Calculated properties

At the PBEsol level, Ca1 Pb4 Te5 (space group R$\bar{3}$m) shows a formation energy of -0.62 eV per atom.
At the r²SCAN level, ordered Ba$_2$SiN$_2$BrI$_{0.5}$Cl$_{0.5}$ (space group P1) shows a formation energy of -1.51 eV per atom.
According to PBEsol, ordered Ca$_3$Si$_{0.5}$Ge$_{0.5}$O (space group P4/mmm) has a formation energy of -1.59 eV per atom.
At the HSE06 level, In2 La1 Mg1 Pd4 (space group R$\bar{3}$m) (remark: doubtful: it includes the strain energy of another functional's geometry) shows a formation energy of -0.86 eV per atom.
At the HSE06 level, ZrCuAl (space group Imma) (remark: doubtful: it includes the strain energy of another functional's geometry) shows a formation energy of -0.44 eV per atom.
At the r2SCAN+rVV10 level, Sr4AuAg3 (space group Pmm2) shows a formation energy of -0.40 eV per atom.
At the SevenNet-l3i5+D3(BJ) (machine-learned potential) level, C2 N2 S3 (space group Pnma) (remark: doubtful: it relaxed to a cell whose proportions differ from the given one's by over 8%) shows a formation energy of 0.32 eV per atom.
According to OFR2, Hf1 N1 Ti2 (space group Cmc2$_1$) (remark: doubtful: it includes the strain energy of another functional's geometry) has a formation energy of -1.06 eV per atom.
According to LDA, Ba1 Mg1 Zn2 (space group R3m) (remark: doubtful: it includes the strain energy of another functional's geometry) has a formation energy of -0.11 eV per atom.
According to PBEsol, Cu4 In1 Li1 (space group F$\bar{4}$3m) has a formation energy of -0.09 eV per atom.
At the PBEsol level, Cu1 Hf1 Ti2 (space group P4/mmm) shows a formation energy of -0.04 eV per atom.
According to r²SCAN, Hf1 O5 W1 (space group C2/m) (ordered Cm structure with 86% unlike-atom pairs) has a formation energy of -2.95 eV per atom.